DFT results

Crystal  Symmetry  Theory  Result
Pr2PdGa12  P4/nbm  r²SCAN  Pr 5d orbital occupancy per atom 2.2; occupied Pr 5d band centre relative to E_F -2.68 eV; Pd 4d orbital occupancy per atom 9.2; occupied Pd 4d band centre relative to E_F -4.30 eV; Ga 4s orbital occupancy per atom 1.0; occupied Ga 4s band centre relative to E_F -6.64 eV
BiN3S4Cl4  P-1  r²SCAN+rVV10  shear modulus 6.7 GPa; modulus of elasticity 17.4 GPa; Poisson's coefficient ν 0.31; mass per unit volume 3.04 g cm⁻³; bulk modulus 14.6 GPa; A^U 1.5
RaAgO2  No. 123  r²SCAN  Fermi-level DOS projected onto Ag 4d orbitals (per eV per Ag atom) 0.21; Fermi-level DOS projected onto Ra 6d orbitals (per eV per Ra atom) 0.007; Fermi-level DOS projected onto O 2p orbitals (per eV per O atom) 0.17
Ti5Ge3O  P63/mcm  r²SCAN  C11 322 GPa; C12 109 GPa; C13 77.1 GPa; C33 297 GPa; C44 101 GPa
SrPd2Si2  No. 129  r²SCAN  imaginary part of the interband dielectric function at 3 eV 3.7; imaginary part of the interband dielectric function at 5 eV 5.8
Li4Ga  No. 166  r²SCAN  imaginary part of the interband dielectric function at 0.5 eV 26; imaginary part of the interband dielectric function at 0.75 eV 42; imaginary part of the interband dielectric function at 1 eV 49; imaginary part of the interband dielectric function at 1.25 eV 29; imaginary part of the interband dielectric function at 1.5 eV 14; imaginary part of the interband dielectric function at 2 eV 5.1
AgTaS3  No. 62  r²SCAN shifted to the HSE06 gap  refractive index along the a axis at 589 nm 2.82; refractive index n_b at 589 nm 3.09; refractive index at 589 nm for light polarized along c 3.21
RbCdFe2Br8  No. 12  r²SCAN+U+rVV10  average Bader volume of Rb 30.1 Å^3; average Bader volume of Cd 17.0 Å^3; average Bader volume of Fe 13.4 Å^3; average Bader volume of Br 38.1 Å^3